DFT results

| Compound | Symmetry | System | Method | Drude plasma energy (mean over directions) [eV] | Drude plasma energy (in the basal plane) [eV] | Drude plasma energy (along c) [eV] | Resistivity times mean free path, ρλ (mean over directions) [10⁻¹⁶ Ω m²] | Resistivity times mean free path, ρλ (in the basal plane) [10⁻¹⁶ Ω m²] | Resistivity times mean free path, ρλ (along c) [10⁻¹⁶ Ω m²] |
|---|---|---|---|---|---|---|---|---|---|
| AuPt | P4/nmm, #129 | 2/2 SL | PBE | 5.512 | 5.969 | 4.459 | 8.672 | 7.344 | 13.59 |